Calculated properties

LaY₂In (P4/mmm) | PET-MAD-S 1.6 (machine-learned potential) | Voigt–Reuss–Hill shear modulus: 17.64 GPa | Hill-averaged Young's modulus: 46.28 GPa | C11: 59.21 GPa | C12: 25.62 GPa | C13: 38.18 GPa | C33: 46.92 GPa
AgY2Sc (P4/mmm) | PET-MAD-S 1.6 (machine-learned potential) | Voigt–Reuss–Hill shear modulus: 23.22 GPa | Hill-averaged Young's modulus: 60.62 GPa | C11: 82.92 GPa | C12: 28.07 GPa | C13: 43.79 GPa | C33: 69.77 GPa
Gd₃ScS (Pm3̄m) | MACE-MPA-0 (machine-learned potential) | Voigt–Reuss–Hill shear modulus: 24.53 GPa | Hill-averaged Young's modulus: 62.14 GPa | C11: 90.79 GPa | C12: 21.16 GPa | C44: 19.34 GPa | Poisson's ratio (Voigt–Reuss–Hill average): 0.267
Li3GaP2O8 (C2/m) | MACE-MPA-0 (machine-learned potential) | Voigt–Reuss–Hill shear modulus: 49.43 GPa | Hill-averaged Young's modulus: 125.9 GPa | Poisson's ratio (Voigt–Reuss–Hill average): 0.274 | longitudinal acoustic velocity (polycrystalline average): 6.868 km s⁻¹ | transverse sound velocity vt of the polycrystalline aggregate: 3.835 km s⁻¹ | elastic-constant Debye temperature TD: 592.0 K
MgBePb2P4 (I-4) | PBEsol | Voigt–Reuss–Hill shear modulus: 29.88 GPa | Hill-averaged Young's modulus: 77.03 GPa | C11: 82.69 GPa | C12: 49.09 GPa | C13: 47.32 GPa
InB₃Sb₄ (Cm) | MACE-MPA-0 (machine-learned potential) | Voigt–Reuss–Hill shear modulus: 30.62 GPa | Hill-averaged Young's modulus: 81.77 GPa | Poisson's ratio (Voigt–Reuss–Hill average): 0.335 | HV (empirical estimate): 4.623 GPa | longitudinal acoustic velocity (polycrystalline average): 4.535 km s⁻¹ | transverse sound velocity vt of the polycrystalline aggregate: 2.257 km s⁻¹
Al₅PAs₄ (I4̄) | PET-OMAD-S (machine-learned potential) | Voigt–Reuss–Hill shear modulus: 37.03 GPa | Hill-averaged Young's modulus: 94.46 GPa | C11: 111.1 GPa | C12: 45.02 GPa | C13: 53.77 GPa | C33: 103.0 GPa
HfThF₈ (I4̄m2) | PET-MAD-S 1.6 (machine-learned potential) | Voigt–Reuss–Hill shear modulus: 22.27 GPa | Hill-averaged Young's modulus: 60.37 GPa | C11: 194.2 GPa | C12: 67.34 GPa | C13: 50.10 GPa | C33: 52.87 GPa